Simulation summary

Formula, Space group, Case, Functional, Remark, Result
MgCdTe2, Pmn21, -, r2SCAN, signs depend on the cell's orientation, second-harmonic coefficient (d33) 32.2 pm/V; second-harmonic coefficient (d31) -14.3 pm/V; second-harmonic coefficient (d32) -12.6 pm/V
HfMn2, P63/mmc, -, r2SCAN, -, rms displacement along one axis at 298 K (Hf) 0.063 Å; rms displacement along one axis at 298 K (Mn) 0.067 Å
PbTaF7, P21/m, -, r2SCAN, -, isochoric specific heat at 298 K 0.361 J/(g K)
CaAgAs, P-62m, -, r2SCAN, -, percent change of axes for 1 percent of volume (a) 0.35; percent change of axes for 1 percent of volume (c) 0.30
Ca5SeS4, C2/m, -, r2SCAN, -, mean phonon frequency (Ca) 184 cm-1; mean phonon frequency (Se) 137 cm-1; mean phonon frequency (S) 212 cm-1
Ba2GeTe2Se2, P21/m, at 600 K, r2SCAN+rVV10, -, cubic forces at classical thermal displacements percent of harmonic 29; four phonon percent of heat carrying phonons scattering 17; tunnelling percent of conductivity 27
sodium magnesium hydride, Pnma, -, r2SCAN, without LO-TO splitting, top optical phonon 1491 cm⁻¹
full-Heusler Co2MnAl, -, -, r2SCAN, -, highest mode slope 3.0 cm-1/GPa; highest mode Gruneisen parameter 1.62; least Gruneisen parameter of modes from 50 cm-1 1.62; bulk modulus 195 GPa
InGeS3, P-31m, calculated at 600 K, r2SCAN+rVV10, -, median free path (heat carriers) 28 nm; median speed (heat carriers) 2.7 km/s; median lifetime (heat carriers) 8.6 ps
Gd4Zr3O12, P1, at 300 K, r2SCAN, -, lattice thermal conductivity (a) 2.8 W/(m K); lattice thermal conductivity (b) 2.3 W/(m K); lattice thermal conductivity (c) 2.1 W/(m K)
half-Heusler TbPtSb, -, -, r2SCAN, -, highest phonon frequency 175 cm-1; highest longitudinal phonon frequency at gamma 155 cm-1; mean phonon frequency 116 cm-1; Debye temperature of the mean phonon frequency 223 K; widest phonon gap 0 cm-1; zero point energy 21.6 meV/atom
copper hydride, P63mc, -, r2SCAN with spin–orbit coupling, "The undoped crystal's own electrons and holes change the coefficient by 10 μV/K or more up to 10¹⁸ per cm³ at 600 K and up to 10¹⁹ at 900 K, and the second set's often at heavier doping and lower temperature too. Those values hang on the gap, and on giving electrons and holes the same relaxation time. r2SCAN usually makes a gap too narrow. HSE06 gives these bands a gap of 1.46 eV", "undoped Seebeck coefficient (a, 600 K) 519 μV/K; undoped Seebeck coefficient (a, 900 K) 381 μV/K; undoped Seebeck coefficient (c, 600 K) -324 μV/K; undoped Seebeck coefficient (c, 900 K) -233 μV/K"